DFT results

Task: estimate the r2SCAN+rVV10 result for ZrNiBi (Cmcm).
Answer: elastic constant (C11) 165 GPa, elastic constant (C12) 18.4 GPa, elastic constant (C13) 74.9 GPa, elastic constant (C22) 62.4 GPa, elastic constant (C23) 20.8 GPa and elastic constant (C33) 113 GPa